Calculated properties

BaGaF6 [R-3m] by r2SCAN -> interband ε2 (3 eV) 0.17, interband ε2 (5 eV) 0.00
Sr3Pt2Sb3 [Cmcm] by r2SCAN+rVV10 -> interband ε2 (3 eV) 12, interband ε2 (5 eV) 7.4